DFT results

Task: estimate the r²SCAN result for Ga3O4 (Fd-3m, cubic).
Answer: N(E) within ~0.4 eV of EF 0.203 states/eV per atom

Q: What does LDA give for TiTaNbN3 (Pmm2, orthorhombic) (uniaxially strained by +1% along [001])?
A: The N(E) within ~0.4 eV of EF is 0.431 states/eV per atom.

Q: What does PBEsol give for Li4Fe3CoO8 (R-3m, rhombohedral) (+1% strain along the [0001] axis, no transverse cell relaxation) (remark: doubtful)?
A: The N(E) within ~0.4 eV of EF is 0.479 states/eV per atom.

Task: estimate the PBE result for TlTe (I4/mcm) (+1% biaxial strain in the (100) plane) (remark: doubtful).
Answer: N(E) within ~0.4 eV of EF 0.268 states/eV per atom and total energy per atom referenced to zero strain 0.950 meV/atom

Q: What does RPBE give for WHfO4 (Pnc2, orthorhombic)?
A: The N(E) within ~0.4 eV of EF is 0.622 states/eV per atom.

Task: estimate the PBE result for VHfTaC3 (P-3m1) (+1.6% uniaxial strain along [0001], other dimensions held).
Answer: N(E) within ~0.4 eV of EF 0.358 states/eV per atom, total energy per atom referenced to zero strain 4.020 meV/atom and axial stress under uniaxial loading (tensile positive) 7.966 GPa

Task: estimate the r²SCAN result for Pt4Ni2CuAgAl8 (Imm2, orthorhombic).
Answer: N(E) within ~0.4 eV of EF 0.276 states/eV per atom

Task: estimate the AM05 result for Hf5N5O2 (C2/m, monoclinic).
Answer: N(E) within ~0.4 eV of EF 0.121 states/eV per atom